* layered LiTiO$_2$ [R$\bar{3}$m, #166], titanium-site bismuth, 25% Bi-doped: DFT-PBE electronic density of states near the Fermi level (within about 0.4 eV) 0.480 states/eV per atom
* SnPb$_3$Si$_4$C$_5$Ge$_3$ [Pm, #6]: DFT-PBEsol electronic density of states near the Fermi level (within about 0.4 eV) 0.209 states/eV per atom, mixing energy relative to Sn$_4$Si$_4$C$_5$Ge$_3$ and Pb$_4$Si$_4$C$_5$Ge$_3$ in the Pm structure -13.52 meV/atom